Computed values

r2SCAN with a full core hole predicts that an O atom (neighbours Ga at 1.85 Å (which has 4 O), Ga at 1.89 Å (4 O), Ga at 1.96 Å (5 O)) in amorphous phase of In-Ga-Zn-O with 1:3:2 cation stoichiometry (defect-free, quenched sample 4, 1 eV broadening, energy scale calibrated to ZnO's measured peak) (remark: such values missed their lab check; a learned potential made the glass) has a rising-edge energy at 0.25 Mb in the O K-edge absorption spectrum of 533.02 eV, a normalized first moment of the O K-edge XAS spectrum over 528–548 eV of 538.77 eV, an energy position of peak 1 of 2 in the O K-edge X-ray absorption near-edge structure of 535.4 eV and an O K-edge absorption peak energy (2nd of 2 peaks) of 537.3 eV.

HSE06-D3(BJ)//r2SCAN+rVV10 gives the reaction O-[C5H13O2Si]* + MoO2Cl2 → O-MoO2Cl* + [C5H13O2Si]Cl at a full inhibitor layer of trimethoxy(propyl)silane (bound by Si(nPr)(OMe)3 + H* → SiC5H13O2* + CH4O; 1.6 per nm²), less one molecule per cell, on amorphous Ta<sub>2</sub>O<sub>5</sub> surface bearing 4.7 OH groups per nm² (1.27 nm² cell) (remark: not checked against measurements; an unconfirmed saddle; one patch of a glass that a learned potential made; the slab has a lower form) a transition-state energy referenced to the reactants at infinite separation of 0.76 eV and a transition-state energy relative to the adsorbed state of 2.07 eV.

HSE06-D3(BJ)//r2SCAN+rVV10 predicts that PCl3 adsorbed on Si<sub>0.5</sub>Ge<sub>0.5</sub>(100)-(2×1) slab with one H adsorbed on each atom of the surface dimers (1.22 nm² cell) (remark: not checked against measurements; one random arrangement of the alloy) has an energy change on adsorption of the intact molecule (negative if bound) of -0.49 eV.

r2SCAN ΔSCF on r2SCAN+rVV10 geometries predicts that a surface Ir atom (bonded to 9 Ir, and to O of the adsorbate; 0.1 Å above the adsorbate-free surface's top heavy atom; one of 4 alike) beside reacted H2O2 (split into H2O (on Ir) and O (on Ir)) on pristine Ir(111) (coverage 0.98 per nm²) (remark: other products may be lower) has an E<sub>B</sub>(Ir 4f7/2) (E<sub>F</sub> = 0, calibrated to one experimental line) of 60.58 eV, an E<sub>B</sub>(Ir 4f7/2) − E<sub>B</sub>(substrate Ir 4f7/2) of -0.23 eV, an Ir 4f7/2 initial-state shift vs. the substrate line of -0.20 eV and a final-state contribution to the Ir 4f7/2 core-level shift relative to the substrate peak of -0.03 eV.

PBE0-D3(BJ)//ωB97X-D3(BJ) predicts that H-atom loss on electron ionization of gaseous CH<sub>2</sub>Cl (products: CHCl⁺ + H + 2 e⁻) (remark: not checked against measurements) has a thermochemical reaction threshold ΔE(0 K) of 13.49 eV.

transition-state theory on r2SCAN+rVV10 gives the reaction Hf-O + H2 → Hf-H + H-O of one molecule with one Hf-O bond in amorphous HfO2 (at one 1.92 Å bond picked for a low transition state, with the attacked Hf bonded to 7 O, and the leaving O to 2 Hf at an angle of 113° to the bond) (remark: not checked against measurements; a learned potential made the glass; other bonds change too; the search is unsure in glasses with a metal; the attacked bond doesn't fully break; a higher saddle may lie on the way; no tunnelling or back reaction) a lg k at 400 °C (rate constant k in s⁻¹, reactant molecule already beside the bond) of 7.8, a log₁₀ of the pseudo-first-order rate constant per bond in s⁻¹, in equilibrium with gas at 1 bar and 400 °C of 1.5, a lg k at 900 °C (rate constant k in s⁻¹, reactant molecule already beside the bond) of 9.7 and a log₁₀ of the pseudo-first-order rate constant per bond in s⁻¹, in equilibrium with gas at 1 bar and 900 °C of 3.6.

HSE06 ΔSCF predicts that a C atom (bonded to 4 Si at 1.79 to 1.86 Å; 2.7 Å from the defect's centre; 1.6 Å into the 4H-SiC from the interface at the Si face (0001) of 4H-SiC) at interstitial H (charge 0; spin moment 1 μB; 0.6 Å into the amorphous SiO2 from the interface at the Si face (0001) of 4H-SiC) in a stack of SiO<sub>2</sub> on the {0001} faces of 4H-SiC (remark: atoms' shifts narrowly missed their lab check; one small model of the interface; the mean of any spin-split line) has an E<sub>B</sub>(C 1s) − ⟨E<sub>B</sub>⟩(C 1s inside defect-free 4H-SiC) of -0.71 eV.

optB88-vdW//rev-vdW-DF2 predicts that MoO<sub>2</sub>F<sub>2</sub>* + SiH<sub>3</sub>* → MoO<sub>2</sub>F* + SiH<sub>3</sub>F* on Mo(110) (remark: the same calculation in rev-vdW-DF2 missed its lab check; only an estimate, as no saddle converged) has an activation energy relative to the separately adsorbed reactants of 0.57 eV.